amorphous Si3N4 with 4.3 NH2 and 4.3 NH per nm², etch step (*N)2SiF2 + HF(g) + HF(g) → (*N)SiF3 + *NH + HF(g) (HF breaking the Si-N back bond, with a second HF as the proton's relay; once the site has reacted with 1 HF), at the Si that starts bonded to F at 1.59, F at 1.61, N at 1.73 and N at 1.75 Å, whose 1.73 Å bond breaks, 1.16 nm² cell by rev-vdW-DF2//r²SCAN+rVV10 (remark: not checked against measurements; its edge-sharing tetrahedra may be unusually reactive; one patch of a glass that a learned potential made; one site of one small amorphous model; the surface is metastable, as it has a lower form) -> reaction energy ΔEr (free reactants → free products) -0.05 eV, reaction energy ΔEr (free reactants to adsorbed products, desorption excluded) -0.80 eV
otherwise clean GaAs(110), strained by −1.5% in its plane, reaction H* + H* → H2(g) (recombinative desorption) at two bonded surface atoms (Ga-H and As-H), 1.31 nm² cell by rev-vdW-DF2//r²SCAN+rVV10 (remark: not checked against measurements) -> energy change of reaction, final state = separated products -0.03 eV, E_rxn, adsorbed final state, no desorption -0.07 eV, energy cost of desorbing the gaseous product from the surface 0.04 eV
the reaction TaNBr4* → TaBr4* + N* on N-terminated ε-TaN(10-11) by r²SCAN+rVV10//rev-vdW-DF2 (remark: this method puts whole depositions too far uphill) -> reaction energy relative to isolated adsorbed species, without coadsorbate interactions 0.31 eV
reaction CCHCH₂CHCCHCHC* + O* → CCHCHCHCCHCHC* + OH* on the Pt(111) surface by rev-vdW-DF2 (remark: not checked against measurements) -> reaction energy relative to isolated adsorbed species, without coadsorbate interactions 0.21 eV
SiHI₃* dissociation to SiI₃* and H* on Mo/Si-terminated t-MoSi₂(110) by r²SCAN+rVV10//rev-vdW-DF2 (remark: not checked against measurements) -> reaction energy relative to isolated adsorbed species, without coadsorbate interactions -0.06 eV
HCHO* → CH₂* + O* on Mo(110) already carrying 1.7 × 10¹⁴ C₆H₆/cm², A = 1.75 nm² by r²SCAN+rVV10//rev-vdW-DF2 (remark: not checked against measurements) -> reaction energy relative to isolated adsorbed species, without coadsorbate interactions -1.74 eV
GaN(0001) with 3 Cl per 4 outermost Ga atoms, etch step *GaCl + *N + HF(g) + HF(g) → *GaCl-F + *N-H + HF(g), where F is shared with Ga and Ga (HF splitting its H-F bond over GaCl and N, with a second HF as the proton's relay), at one NGa₄ unit with initial-state N–Ga distances of 1.93, 1.94, 1.95 and 1.98 Å, lateral cell area 1.05 nm² by RPBE//r²SCAN+rVV10 (remark: not checked against measurements; other bonds change too; the polar slab has an unscreened field; the product isn't quite the equation's) -> reaction energy ΔE = E(separated products) − E(separated reactants) 1.51 eV, energy of the adsorbed products relative to the separated reactants, before desorption 1.89 eV
reaction Ir(EtCp)(cod)* → Ir(cyclo[C(CHCH3)CHCHCHCH])(cod)* + H* on Ir(211), cod: 1,5-cyclooctadiene by rev-vdW-DF2 (remark: this method puts whole depositions too far uphill; an adsorbate's ring lies on the surface, and has nearly left its metal) -> reaction energy relative to isolated adsorbed species, without coadsorbate interactions -1.11 eV
clean GaP(110) surface, etch step *PH2 + *PH → *P + PH3(g) (PH3 forming from PH2 and a neighbouring PH; once the site has reacted with 3 HBr), in-plane cell area of 1.25 nm² by r²SCAN+rVV10 (remark: not checked against measurements; the initial surface may have a lower form; the product's form varies between like surfaces) -> reaction energy E_rxn with the separated products as the final state 2.20 eV, E(adsorbed products) − E(reactants), before desorption 1.19 eV
amorphous SiOₓ with x = 1.75 (modelled as Si40O70), reaction Si-O + HBr → Si-Br + H-O of one molecule with one Si-O bond, at one 1.65 Å bond picked for a low transition state, with the attacked Si bonded to 3 O and 1 Si, and the leaving O to 2 Si at an angle of 135° to the bond by r²SCAN+rVV10 (remark: this method missed its lab check on reaction energies; the glass is a bond-switching model) -> reaction energy relative to the gas-phase molecule and the pristine glass (negative = exothermic) -0.17 eV
reaction Co(CH3CH(CH2)CH3)(tmeda)Cl* → Co(CH3C(CH2)CH3)(tmeda)Cl* + H* on Al/Co-terminated CoAl(110), tmeda: tetramethylethylenediamine by RPBE//rev-vdW-DF2 (remark: this method puts whole depositions too far uphill; a bond is so stretched that an adsorbate may be little more than its pieces) -> reaction energy relative to isolated adsorbed species, without coadsorbate interactions 0.41 eV
reaction NiCp2* + H* → Ni(Cp)* + CpH* on Ni/Si-terminated NiSi(010) (axes b < a < c) by RPBE//rev-vdW-DF2 (remark: this method puts whole depositions too far uphill; may include a sideways shift of the top layer, which this method favours) -> reaction energy relative to isolated adsorbed species, without coadsorbate interactions -1.70 eV
reaction AlH2(acac)* → AlH(acac)* + H* on Al/Cu-terminated θ-CuAl2(101), acac: acetylacetonate by optB88-vdW//rev-vdW-DF2 (remark: this method puts whole depositions too far uphill) -> reaction energy relative to isolated adsorbed species, without coadsorbate interactions -0.29 eV
H-terminated Si(100)-(2×1), one H per dimer atom, etch step (*Si)2(*SiH)SiCl + Cl2(g) → (*Si)(*SiH)SiCl2 + *SiCl (Cl2 breaking the Si-Si back bond), cell area 1.18 nm² by HSE06-D3(BJ)//r²SCAN+rVV10 (remark: not checked against measurements) -> reaction energy with the separated reactants as the zero of energy -1.83 eV
Re(0001) with a terrace Br coverage of 3.8 nm⁻², etch step *ReBr3 + *Br → ReBr4(g) (the Re is an adatom, and takes Br from the terrace), cell area 1.05 nm² by rev-vdW-DF2//r²SCAN+rVV10 (remark: not checked against measurements; other bonds change too) -> energy of reaction to the adsorbed products, desorption energy not included 0.01 eV
dissociation of adsorbed CH₂CNH into adsorbed CH₂CN and H on the Al/Ru-terminated RuAl(110) surface by rev-vdW-DF2 (remark: not checked against measurements) -> reaction energy relative to isolated adsorbed species, without coadsorbate interactions -0.04 eV
elementary step SiH₂I₂* → SiH₂I* + I* on the I-precovered (5.2 per nm²) Si-terminated NbSi₂(101̄2) surface, A = 1.53 nm² by optB88-vdW//rev-vdW-DF2 (remark: not checked against measurements; the surface itself rearranges; an adsorbed state may be short-lived) -> reaction energy relative to isolated adsorbed species, without coadsorbate interactions -0.80 eV
the reaction SiH3CH3* → SiH2CH3* + H* on Si-terminated IrSi(011) (axes b < a < c) precovered with 8.9 CH3 per nm², 1.57 nm² cell by r²SCAN+rVV10//rev-vdW-DF2 (remark: not checked against measurements; the layer rearranges into a lower form than its reference; the layer has a lower arrangement that the search missed) -> reaction energy relative to isolated adsorbed species, without coadsorbate interactions -1.30 eV
dissociation of adsorbed CH₃F into adsorbed CH₃ and F on the Hf/N-terminated HfN(100) surface by rev-vdW-DF2 (remark: not checked against measurements) -> reaction energy relative to isolated adsorbed species, without coadsorbate interactions -3.09 eV
Si₃H₈* → SiH₃SiH₂* + SiH₃* over RhSi(011) in the MnP structure type (b < a < c), Si-terminated, carrying 12.6 Si/nm², A = 1.58 nm² by RPBE//rev-vdW-DF2 (remark: not checked against measurements; the search may have missed a lower arrangement of the layer) -> reaction energy relative to isolated adsorbed species, without coadsorbate interactions -1.01 eV
amorphous HfSiO4, reaction Hf-O + CH3OH → Hf-OCH3 + H-O of one molecule with one Hf-O bond, at one 2.19 Å bond picked as typical, with the attacked Hf bonded to 7 O, and the leaving O to 1 Si and 2 Hf at angles of 87° and 136° to the bond by rev-vdW-DF2 on r²SCAN+rVV10 geometries (remark: the same calculation in r2SCAN+rVV10 missed its lab check on reaction energies; a learned potential made the glass; other bonds change too; the search is unsure in glasses with a metal; the attacked bond doesn't fully break) -> reaction energy relative to the gas-phase molecule and the pristine glass (negative = exothermic) 0.35 eV
reaction ScCp3* + H* → ScCp2* + CpH* on Sc/Si-terminated ScSi(010) (axes c < a < b) by rev-vdW-DF2 (remark: this method puts whole depositions too far uphill; an adsorbate's ring lies on the surface, and has nearly left its metal) -> reaction energy relative to isolated adsorbed species, without coadsorbate interactions -0.12 eV
the reaction Si2H6* → SiH3SiH2* + H* on Ni-terminated δ-Ni2Si(100) (axes b < a < c) precovered with 2.9 PF3 per nm², 1.05 nm² cell by RPBE//rev-vdW-DF2 (remark: not checked against measurements; the layer rearranges into a higher form than its reference, and a lower one may exist; it may split as it lands) -> reaction energy relative to isolated adsorbed species, without coadsorbate interactions -0.14 eV
(100) surface of Si₀.₅Ge₀.₅ in the 2×1 reconstruction with one H at each end of every dimer, etch step (*Si)GeH3 + *Ge-H → *Si + *Ge + GeH4(g) (GeH4 leaving, with a neighbour's H; once the site has reacted with 2 H2), Ge site with initial Ge-H bond lengths of 1.53, 1.53 and 1.54 Å and Ge-Si of 2.40 Å, cleavage of the 2.40 Å bond, 1.22 nm² surface cell by RPBE//r²SCAN+rVV10 (remark: r2SCAN+rVV10 missed its lab check on desorption; may include the relief of strain in an etched pit; one random arrangement of the alloy) -> reaction energy E_rxn with the separated products as the final state 0.35 eV, energy required to desorb the volatile reaction product -0.19 eV
the reaction C2H2* → 2 CH* on Ru/Si-terminated CsCl-type RuSi(110) precovered with 14.4 Si per nm², 0.97 nm² cell by rev-vdW-DF2 (remark: not checked against measurements; the surface itself rearranges; an adsorbed state may be short-lived) -> reaction energy relative to isolated adsorbed species, without coadsorbate interactions -1.06 eV
CNH* → NH* + C* on Al-terminated Ni₂Al₃(101̄1) by r²SCAN+rVV10//rev-vdW-DF2 (remark: not checked against measurements) -> reaction energy relative to isolated adsorbed species, without coadsorbate interactions -1.78 eV
surface reaction AlF(ads) + H(ads) → Al(ads) + HF(ads) on Rh(100) by r²SCAN+rVV10//rev-vdW-DF2 (remark: this method puts whole depositions too far uphill) -> reaction energy relative to isolated adsorbed species, without coadsorbate interactions 2.27 eV
reaction Al(N(CH3)2)2(Me-amd)* → Al(N(CH3)2)2* + Me-amd* on Al/Cu-terminated η2-CuAl(001) (axes b < c < a), Me-amd: N,N'-dimethylacetamidinate by optB88-vdW//rev-vdW-DF2 (remark: this method puts whole depositions too far uphill) -> reaction energy relative to isolated adsorbed species, without coadsorbate interactions -0.64 eV
(100) facet of HfF₄, ligand transfer F* + SiCl4 → Cl* + SiFCl3, which hands Cl to a top Hf atom (originally bonded to 6 F; already with 2 Cl in place of as many F), cell area 1.52 nm² by ωB97M-V//r²SCAN+rVV10 (remark: not checked against measurements; other bonds change too) -> reaction energy ΔE = E(separated products) − E(separated reactants) 0.19 eV, energy of the adsorbed products relative to the separated reactants, before desorption -0.67 eV, desorption energy of the gaseous reaction product 0.86 eV
dissociation of adsorbed CH₃CHCH into CH₂CHCH* and H* on Si-terminated Mo₅Si₃(110) by optB88-vdW//rev-vdW-DF2 (remark: not checked against measurements) -> reaction energy relative to isolated adsorbed species, without coadsorbate interactions -0.01 eV
reaction Ni(tmeda)Cl* + AlH3Cl* → NiH(tmeda)Cl* + AlH2Cl* on Al-terminated NiAl(100), tmeda: tetramethylethylenediamine by optB88-vdW//rev-vdW-DF2 (remark: this method puts whole depositions too far uphill) -> reaction energy relative to isolated adsorbed species, without coadsorbate interactions -0.07 eV
amorphous SiO₂ with 4.1 × 10¹⁴ OH groups/cm², reaction O-H* + O-Al(OMe)2* → (O)2Al(OMe)* + MeOH (later ligand exchange; following O-H* + Al(OMe)3 → O-Al(OMe)2* + MeOH; the grafted Al is bonded to one O and one OH of the surface), simulation cell of area 1.45 nm² by HSE06-D3(BJ)//r²SCAN+rVV10 (remark: not checked against measurements; one patch of a glass that a learned potential made) -> energy of reaction including desorption of the gaseous product 1.59 eV, reaction energy, separated-product limit, at the best site found 1.36 eV, E_adsorbed products − E_reactants, before desorption -0.12 eV, ΔE for desorption of the volatile product 1.70 eV